According to PBE0-D3(BJ), the gas-phase reaction Al(guan)3 → Al(guan)2 + guan (guan: N,N'-diisopropyl-2-dimethylamidoguanidinato) (remark: not checked against measurements) has a BDE at 298 K of 412.8 kJ mol⁻¹ and an entropy change of the reaction at 298 K and 1 bar of 270 J/(mol K).

At the transition-state theory with Eckart tunneling on r2SCAN-D4//ωB97X-D3(BJ) level, the gas-phase oxygen atom transfer reaction RhCl(CO) + N2O → RhOCl(CO) + N2 (remark: the same calculation in ωB97M-V missed its lab check on rates) shows a log10 of the bimolecular rate constant in cm³/(molecule·s) at 100 °C (high-pressure limit) of -20.2, a log10 of the bimolecular rate constant in cm³/(molecule·s) at 200 °C (high-pressure limit) of -18.5, a log10 of the bimolecular rate constant in cm³/(molecule·s) at 300 °C (high-pressure limit) of -17.5 and a log10 of the bimolecular rate constant in cm³/(molecule·s) at 400 °C (high-pressure limit) of -16.7.

According to HSE06-D3(BJ)//r2SCAN+rVV10, the reaction O-HfCl3* + iPrOH → O-HfCl2(OiPr)* + HCl (co-reactant's ligand exchange; following O-H* + HfCl4 → O-HfCl3* + HCl; the grafted Hf is bonded to one O and one OH of the surface) on hydroxylated α-cristobalite SiO2(101) with 4.9 single silanols per nm² (surface cell area 1.63 nm²) (remark: not checked against measurements) has an E_ads before reaction (negative = bound) of -1.18 eV, an energy change on going from the separated reactants to the separated products of 0.05 eV, a reaction energy at the most stable site found, from separated reactants to separated products of -0.08 eV, an energy of the adsorbed products relative to the separated reactants, before desorption of -0.27 eV and an energy required to desorb the gaseous product of 0.32 eV.

According to LAK on r2SCAN geometries, an O atom (neighbours Ga at 1.84 Å (which has 4 O), Zn at 1.94 Å (4 O), In at 2.06 Å (3 O); 2.83 Å from the defect) at an O vacancy holding one H (charge 0; as H on metal; the missing O was bonded to 2 In and 2 Zn; nearest metals Zn at 1.9 Å, In at 2.0 Å, In at 2.5 Å, Zn at 2.8 Å and In at 3.5 Å) in amorphous InGaZnO4 (cooled at 270 K/ps) (remark: a learned potential made the glass; this form is never the stable one in HSE06) has a s-projected atomic spin population (PAW sphere) of 0.006 electrons and an atomic p spin population (PAW sphere) of 0.072 electrons.

According to rev-vdW-DF2//r2SCAN+rVV10, MoCl5 adsorbed on a full inhibitor layer of ethanethiol (bound by EtSH → C2H5S* + ½ H2; 5.9 per nm²) on bare Mo(110) surface (1.54 nm² surface unit cell) (remark: not checked against measurements; the adsorbed precursor is ionized, so this holds only at about one per cell) has an adsorption energy of the intact molecule, negative when bound of -2.09 eV.

According to HSE06-D3(BJ)//r2SCAN+rVV10, the etch step (*C)3SiH + HCl(g) → (*C)2SiHCl + *CH (HCl breaking the Si-C back bond) on (0001) face of 4H-SiC with one hydrogen atom bonded to every surface silicon atom (0.98 nm² supercell) (remark: on the hexagonally stacked one of this polytype's two terraces) has a computed E_gap (thin slab, incl. surface states, before reaction) of 3.44 eV, a vacuum-aligned HOMO level of the starting slab of -6.51 eV, a LUMO level of the slab before the etch step (E_vac = 0) of -3.07 eV, a computed band gap of the thin slab at the transition state, including surface states of 3.37 eV and a computed gap between the highest occupied and lowest unoccupied levels of the thin slab with adsorbed products, including surface states of 3.37 eV.

According to r2SCAN+rVV10, the reaction Ru(tmm)(CO)3 → C7H5O3Ru* + H* (by C-H scission; Ru(tmm)(CO)3 = tricarbonyl(trimethylenemethane)ruthenium) at a full inhibitor layer of butanethiol (bound by BuSH → C4H9* + S* + ½ H2; 2.7 per nm²) on bare W(110) surface (1.48 nm² surface unit cell) (remark: not checked against measurements; an unconfirmed saddle; the inhibitors move aside, over an unknown barrier) has an E_TS relative to the separated reactants of 0.58 eV, an activation barrier from the adsorbed state of 1.18 eV and a ΔE_TS = E_TS(with inhibitor) − E_TS(without inhibitor), best site on each surface of 6.36 eV.

At the scalar-relativistic Hartree-Fock level, a single gas-phase pair of neutral Xe and Bi atoms (lowest-lying state found, central collision (b = 0), energy in the centre-of-mass frame) (remark: not checked against measurements; lacks spin-orbit coupling, which matters here) shows a turning-point distance for a collision energy of 1 eV of 3.124 Å, a turning-point distance for a collision energy of 3 eV of 2.647 Å, a turning-point distance for a collision energy of 10 eV of 2.102 Å, a turning-point distance for a collision energy of 30 eV of 1.735 Å and a turning-point distance for a collision energy of 100 eV of 1.367 Å.

According to rev-vdW-DF2, F transfer to the surface (RuF4* → RuF3* + F*) on the Al-terminated RuAl(100) slab with a preadsorbed I layer of 4.7 atoms nm⁻² (1.07 nm² surface supercell) (remark: the layer rearranges into a higher form than its reference, and a lower one may exist) has a length of the breaking Ru-F bond in the transition state of 2.71 Å, a TS imaginary mode frequency with a frozen slab (absolute value) of 107 cm⁻¹, a total net Bader charge of the adsorbed species in the TS geometry of -3.06 e and a zero-point energy correction to the forward activation energy of -0.04 eV.

According to r2SCAN+rVV10, InCl3 on the fluorinated (111) surface of bixbyite In2O3 carrying 10.1 F atoms per nm² (intact molecule, surface coverage 0.56 nm^-2) (remark: one of several forms of this termination; a bond of the surface opens) has a net Bader charge of the adsorbate of 0.18 e and an adsorption-induced vacuum level shift of 0.13 eV.

According to rev-vdW-DF2, Ti(cyclo[CCHCHCHCH])Cl3* → TiCl3* + cyclo[CCHCHCHCH]* on the N/Ti-terminated TiN(100) surface (remark: close to its periodic image, so may depend on the cell's size) has a length of the breaking Ti-C bond in the transition state of 3.76 Å, a TS imaginary mode frequency with a frozen slab (absolute value) of 17 cm⁻¹, a total net Bader charge of the adsorbed species in the TS geometry of -0.59 e and a zero-point energy correction to the forward activation energy of 0.01 eV.

According to r2SCAN+rVV10, N2 adsorbed on bare θ-TaN(0001), ending in Ta (coverage 1.12 per nm², intact) (remark: the surface is metastable, as it has a lower form) has a shortest interfacial N-Ta bond, adsorbate N to substrate Ta of 2.09 Å and a largest Δd(N-N) on adsorption of 0.285 Å.

According to r2SCAN+rVV10, one Fe atom on free-standing monolayer 1H-MoS2 with two neighbouring S vacancies in the upper face (where it lands from above) has a Bader effective charge of Fe, positive for electron loss of 0.45 e, a Fe magnetic moment (Hirshfeld) of 2.97 μB, a total magnetic moment of 2 μB, a shortest Fe–Mo interatomic distance of 2.42 Å and a shortest Fe–S interatomic distance of 2.50 Å.

At the harmonic transition-state theory on optB88-vdW//rev-vdW-DF2 level, scission of surface-bound Al(CH3)3 into surface-bound Al(CH3)2 and CH3 on Ru(0001) predosed with Al to 13.8 atoms/nm² (1.02 nm² surface supercell) (remark: the same calculation in rev-vdW-DF2 missed its lab check on clean surfaces' barriers; an adsorbed state may be short-lived; the surface itself rearranges; may be too fast, as any rise to the separated fragments isn't counted) shows a lg(k_fwd/s⁻¹) at 200 °C of 11.2, a lg(k_fwd/s⁻¹) at 300 °C of 11.5 and a lg(k_fwd/s⁻¹) at 400 °C of 11.8.

According to ωB97M-V//ωB97X-D3(BJ), the gas-phase dissociation GaBr3(PMe3) → GaBr3 + PMe3 (remark: not checked against measurements) has a bond dissociation energy D_0 of 1.50 eV.

At the r2SCAN+rVV10 level, AlEt3 adsorbed on Si(100)-(2×1), with one OH and one H on each dimer, and every OH on the same side of the row (coverage 0.85 per nm², intact) shows a surface distortion energy of 0.16 eV, an energy cost of distorting the adsorbate from its free geometry to its adsorbed geometry of 0.32 eV, an adsorbate-surface interaction energy relative to the deformed fragments of -1.89 eV and a non-local dispersion part of the adsorption energy of -0.46 eV.

According to LDA on rescaled PBEsol geometries, the close-packed B-type step (triangular microfacet) on the (111) surface of Ag (#225) (no reconstruction, monolayer-high, from the (775) vicinal surface with 15.7 Å wide terraces) (remark: such dipoles came out smaller than the few measured ones) has a step-edge dipole p_step per unit cell along the step (positive if the work function drops) of 0.118 D.

At the r2SCAN+rVV10 level, an MFM capacitor at V = 0 (film: Pca21 Hf0.5Zr0.5O2 (001), both electrodes: TaC (111) with Ta termination) (8 cation planes thick, ordered alloy, rock-salt TaC strained to fit the film, abrupt single-domain model, polarization counted from cubic fluorite, at the interface that the polarization points toward) (remark: not checked against measurements) shows an areal density of O(film)–Ta(electrode) contacts of 10.1 per nm², a length of the shortest contact between oxygen in the film and tantalum in the electrode of 2.09 Å, a mean contact distance d(O_film–Ta_electrode) of 2.21 Å, an areal density of Hf(film)–Ta(electrode) contacts of 15.1 per nm², a length of the shortest contact between hafnium in the film and tantalum in the electrode of 2.93 Å and a mean contact distance d(Hf_film–Ta_electrode) of 3.41 Å.

At the BEEF-vdW on rev-vdW-DF2 geometries level, an ordered monolayer of the thiol C11H24OS (R-SH → RS* + ½ H2, R = 11-hydroxyundecyl) on pristine Cu(100) (coverage 5.26 molecules nm⁻², 2 per surface cell) (remark: not checked against measurements; without the metal adatoms that real thiolates bind) shows a ΔE_rxn per molecule (vs uncoated surface + gas, negative if favourable) of -1.71 eV.

According to RPBE//rev-vdW-DF2, CH4 dissociation to CH3 + H on Rh(111) with 7.9 preadsorbed CH3 per nm² (1.01 nm² surface supercell) (remark: not checked against measurements; the layer rearranges into a higher form than its reference, and a lower one may exist; the search may have missed a lower arrangement of the layer) has a reaction energy for separately adsorbed reactants and products of 1.86 eV.

At the r2SCAN+rVV10 level, the 5-cation-layer free-standing (111) slab of cubic P-43m HfO2 (H2O adsorbed on both faces, 4 per 44 Å² on each) (remark: not checked against measurements; the film left that phase as it relaxed, and what it became depends on the search; some molecules are loosely bound and turn easily; sensitive to the arrangement of H; the k-mesh can miss a band edge) shows an ionization energy (IE) on the side with the higher vacuum energy of 6.12 eV, an ionization potential (IP) at the face with the lower vacuum level of 5.54 eV, an electron affinity referenced to the higher of the slab's two vacuum levels of 1.40 eV, a lower-vacuum-level-side electron affinity of 0.83 eV and a computed band gap (counting any surface states) of 4.71 eV.

According to HSE06, a Si atom (bonded to 4 O at 1.62 to 1.63 Å; 4.1 Å into the amorphous SiO2 from the interface) in a stack of SiO2 on Si0.75Ge0.25(001) strained to Si (remark: one small model of the interface; the alloy is an ordered stand-in) has a ground-state IAO charge of Si of 1.86 e.

At the HSE06 level, O vacancy near the amorphous Al2O3/amorphous SiO2 interface (2.6 Å into a-Al2O3 from interface 1, 3 Al neighbors, E_F = E_VBM(a-Al2O3), O2 molecule reference) (remark: one site in one model; a nearby site is lower; a lower state of another sort isn't counted; not converged with the cell's size; a lower structure may be missing; not checked against measurements) shows a formation energy, charge state +2 of -0.91 eV.

At the ωB97M-V/SMD//B3LYP-D4 level, breaking of the Si–O bond in the SiO2 model compound Si(OH)2F-OSi(OH)3 by HF combined with H3PO4 under aqueous conditions (1 M pre-complexed etchant, +3 explicit H2O, associative route) (remark: this method missed its lab check) shows a largest free energy barrier at 25 °C measured from the reactants or any preceding minimum of 47.7 kJ mol⁻¹ and a log10 of the pseudo-first-order Eyring rate constant per bond in s⁻¹ at 25 °C and 1 mol/L preassociated etchant of 4.4.